DFT results

low-density amorphous InGaZnO4 (5.53 g/cm³), O atom (bonded to 1 Ga and 2 Zn; 3.55 Å from the defect) at interstitial H (charge +1; as a hydroxyl; nearest metals Ga at 2.3 Å, Zn at 2.6 Å, Zn at 2.9 Å, Zn at 3.6 Å and Zn at 3.6 Å) by r2SCAN meta-GGA (remark: not checked against measurements; a learned potential made the glass; includes a lasting rearrangement of the glass; without the cell's charged background, about 0.2 eV higher per unit of positive charge; with the core hole its sign may differ) → O 1s binding energy shift in the initial-state approximation, relative to the O mean in the pristine film -0.43 eV, O 1s binding energy shift in the initial-state approximation, relative to the same atom without the defect 0.03 eV